A Zn atom (bonded to 4 O; to 5 O without the defect; 3.82 Å from the defect) at an O vacancy (charge +2; the missing O was bonded to 1 In, 1 Ga and 1 Zn; nearest metals Zn at 2.1 Å, In at 2.5 Å, Ga at 3.0 Å, Ga at 3.1 Å and Ga at 3.5 Å) in amorphous InGaZnO4 (cooled at 270 K/ps) was studied in r2SCAN (remark: such values missed their lab check; a learned potential made the glass), where its quadrupole coupling C_Q of ⁶⁷Zn equals -20.3 MHz and its field-gradient asymmetry η equals 0.32.